Simulation summary

crystal  case  method  remark  NQCC C_Q for Ga-71 [MHz]
amorphous InGaZnO4 (cooled at 270 K/ps)  Ga atom (bonded to 5 O at 1.86 to 2.18 Å), defect-free, quenched sample 5  HSE06 on r2SCAN geometries  such values missed their lab check; a learned potential made the glass  25.7